DFT results

formula; system; functional; remark; M_rms·V_cell for dopant scattering of electrons (q = 1.18 Å⁻¹, states 0.00 eV from E_c) [eV Å³]
4H-SiC:N (P63mc, 0.781% of Si sites, [N] = 3.8×10²⁰ cm⁻³); ordered neutral k-site dopants, 4 C neighbors, undoped-host lattice (r2SCAN), site sym. m, w/o SOC; LAK on r²SCAN geometries; "not checked against measurements; another form is close in energy, and other methods may prefer it"; 60